formula  space group  case  method  result  experiment
zinc-blende copper monobromide  -  -  MS2  energy of formation -0.16 eV/atom  formation enthalpy = -25 kcal/mol (298 K)
hexagonal GeSiO$_4$  P6$_3$  under 9 GPa  GW (G₀W₀@PBE)  calculated band gap 7.56 eV  -
LiIrSc2  Fm-3m  -  DFT-r2SCAN  calculated band gap 0.00 eV  -
rhombohedral BaHfO$_2$F$_2$  R3m  -  HSE06@PBE  calculated band gap 6.37 eV  -
tetragonal WAl  P4/mmm  -  DFT (LDA)  volume 14.8 Å³/atom  -
Si3CGe2  P3m1  +2.25% biaxial strain in the (0001) plane  PET-OMat-S (machine-learned potential)  volume 18.4 Å³/atom  -
Fe3In2  R-3m  +1% biaxial strain in the (0001) plane  DFT-PBE  net moment 1.20 μB/atom  -
orthorhombic Ti$_2$SnO$_6$  C222  constrained to the SnGe$_2$O$_6$ lattice  DFT-PBEsol  mean distance to the nearest neighbour 1.781 Å; mean distance from the Ti site to its 4 nearest neighbours 1.765 Å  -
tetragonal ScAlN$_2$  P4/mmm  -  PBE0  calculated band gap 2.59 eV  -
BaCaTiO4  I4mm  +0.8% biaxial strain in the (100) plane  DFT-PBEsol  lattice constant c 12.79 Å; density 4.902 g/cm³; mean distance to the nearest neighbour 2.121 Å; shortest distance from Ba to its first shell of neighbours 2.518 Å; longest distance from Ba to its first shell of neighbours 2.815 Å; strain normal to the (100) plane -0.464 %  -
CuAu-ordered InGaSb2  P-4m2  -  WC  volume 32.1 Å³/atom  -
orthorhombic lithium metagallate (LiGaO$_2$)  Pna2$_1$  -  DFT-PBE  calculated band gap 3.22 eV  band gap = 5.6 eV (orthorhombic)